First-principles data

CaTi4As6O24 [No. 148] was studied in r2SCAN, where its electron effective mass equals 9.90 m_e.